## SrCaMnS₃ (Cmcm)
r²SCAN shifted to the HSE06 gap results
refractive index for 589 nm light polarised parallel to the a-axis: 2.32
refractive index n along [010] at λ = 589 nm: 2.24
refractive index along the c axis at 589 nm: 2.28

## Y₂Ga₃ (Fdd2)
r2SCAN results
Y 4d electron count per atom (filled states): 2.0
band center ε_4d − EF of occupied Y states: -1.97 eV
Ga 4s electron count per atom (filled states): 1.1
band center ε_4s − EF of occupied Ga states: -6.43 eV
Ga 4p electron count per atom (filled states): 2.2
band center ε_4p − EF of occupied Ga states: -2.75 eV

## Mg₂IrSi (P6₃/mmc)
r2SCAN results
EFG tensor eigenvalue Vzz for Mg: -0.26 ×10²¹ V/m²
η of the EFG at Mg: 0.00
magnitude of the Mg quadrupole coupling constant: 1.25 MHz
highest Mg NQR frequency: 0.376 MHz
EFG tensor eigenvalue Vzz for Si: 7.03 ×10²¹ V/m²
η of the EFG at Si: 0.00

## HgBi₂ (I4/mmm)
r²SCAN+rVV10 results
CIELAB lightness L*: 90
redness (a*): -2
CIELAB b*: 8
C*ab: 8

## CdVO3F (P21/m)
r2SCAN results
Cd 4d electron count per atom (filled states): 9.9
VBM-referenced center of mass of the occupied Cd 4d partial DOS: -5.88 eV
V 3d electron count per atom (filled states): 2.9
VBM-referenced center of mass of the occupied V 3d partial DOS: -3.13 eV
O 2p electron count per atom (filled states): 4.8
VBM-referenced center of mass of the occupied O 2p partial DOS: -2.15 eV

## LiCuF₂ (R-3m)
r²SCAN shifted to the HSE06 gap results
n(E ⊥ c) at 589 nm: 2.02
refractive index along the c axis at 589 nm: 1.65

## BiScBr₆ (C2)
r²SCAN+rVV10 results
E_hull: 3 meV atom⁻¹
crystal binding energy relative to isolated atoms: 3.34 eV/atom
ρ: 4.64 g/cc
formation energy E_f calculated with spin–orbit coupling (SOC): -1.332 eV/atom

## Cs₅Re₃S₇ (Cm)
r²SCAN+rVV10 results
E_hull: 0.0 meV atom⁻¹
crystal binding energy relative to isolated atoms: 4.38 eV/atom
ρ: 5.26 g/cc
formation energy E_f calculated with spin–orbit coupling (SOC): -1.071 eV/atom